Simulation summary

Q: What does RPBE at r²SCAN's lattice give for Si on La's site next to interstitial H in hexagonal La2O3 in P-3m1 (charge 0, Cs symmetry)?
A: The average distance between the defect H and its 3 neighbouring La atoms in a supercell of 70 lattice sites sampled at a single k-point is 2.490 angstrom and the average distance between the defect Si and its 4 neighbouring O atoms in a supercell of 70 lattice sites sampled at a single k-point is 1.666 angstrom.